AlCuAu$_2$Te$_4$ in #121 by r2SCAN → density of states within about 0.4 eV of the Fermi level 0.493 states/eV per atom
RuTa$_3$Se$_8$ in #8 by MS-B86bl → density of states within about 0.4 eV of the Fermi level 0.423 states/eV per atom
GaAl$_2$CuIr$_4$ in #42 by r2SCAN+SOC → density of states within about 0.4 eV of the Fermi level 0.384 states/eV per atom
Al$_5$Mn$_2$Sc in #139 by WC → density of states within about 0.4 eV of the Fermi level 0.506 states/eV per atom, spin polarisation near the Fermi level -17.60 %, largest spin moment on one atom 2.456 μB
NiCo$_4$Ru$_5$ in #83 by TM → density of states within about 0.4 eV of the Fermi level 1.230 states/eV per atom, spin polarisation near the Fermi level -5.07 %, largest spin moment on one atom 0.913 μB
LaIrAl2 in R3m, Ni substituting for Al (site 2 of 2), 1 in 16 by LDA → density of states within about 0.4 eV of the Fermi level 0.664 states/eV per atom
SnIn$_2$GeTe$_4$ in #10 by r2SCAN → density of states within about 0.4 eV of the Fermi level 0.377 states/eV per atom
NiTi$_4$Zr$_3$Si$_8$ in #6 by r2SCAN (remark: doubtful: the average over energy may be far from the value at the Fermi level itself, and can even change the other way) → density of states within about 0.4 eV of the Fermi level 0.446 states/eV per atom
Ta2Ge in I4/mcm, neutral Ge vacancy, 24-atom cell by rVV10 → density of states within about 0.4 eV of the Fermi level 0.662 states/eV per atom
YMnRuC2 in I-4m2, neutral Mn vacancy, 25-atom cell by r2SCAN (remark: doubtful: it relaxed to a cell whose proportions differ from the given one's by over 8%) → density of states within about 0.4 eV of the Fermi level 0.477 states/eV per atom, spin polarisation near the Fermi level -8.86 %, net spin moment of the cell 4.408 μB, largest spin moment on one atom 1.388 μB
PdPt$_2$Fe$_8$Mn in #6 by r2SCAN (remark: not the ground state) → density of states within about 0.4 eV of the Fermi level 0.758 states/eV per atom, spin polarisation near the Fermi level -60.55 %, largest spin moment on one atom 3.570 μB
CsCl-type AlY by PBEsol → density of states within about 0.4 eV of the Fermi level 0.426 states/eV per atom, shear modulus (Hill average) 39.12 GPa, Young's modulus (Hill average) 98.54 GPa, elastic constant C11 88.91 GPa, elastic constant C12 57.94 GPa, elastic constant C44 71.40 GPa